Computed values

B2GP-PLYP-D3(BJ)//ωB97X-D3(BJ) gives the gas-phase ion-pair formation e⁻ + Fe(dmbd) → Fe⁻ + dmbd⁺ + e⁻ (dmbd: 2,3-dimethylbutadiene) (remark: not checked against measurements) a thermochemical reaction threshold ΔE(0 K) of 8.95 eV.
rev-vdW-DF2//r2SCAN+rVV10 predicts that the reaction O-H* + MoCl5 → O-MoCl4* + HCl at a full inhibitor layer of butanethiol (bound by BuSH + OH* → C4H9S* + H2O; 3.3 per nm²) on amorphous HfO2 film surface with an areal OH density of 6.7/nm² (1.19 nm² surface unit cell) (remark: not checked against measurements; one patch of a glass that a learned potential made) has a net reaction energy with reactants and products at infinite separation of 0.44 eV.
TASK predicts that Rh3W (space group P63/mmc, hexagonal) (remark: not checked against measurements) has a total Fermi surface area, summed over both spins of 30.0 Å⁻², an average Fermi velocity of 4.53 ×10⁵ m/s and a N(EF) of 0.742 states/(eV atom).
LDA gives a stack of α-In2Se3 (fourfold side down), α-In2Se3 (fourfold side down) and α-In2Se3 (fourfold side up) (bottom to top) in AbBcA CbBaC AcBbA stacking (sites lettered from the bottom, anions in capitals) (remark: not checked against measurements; rough, as the gap is nearly or fully closed) an energy of the valence band top measured from the vacuum level above of -5.110 eV and a CB edge position vs. top vacuum level of -5.194 eV.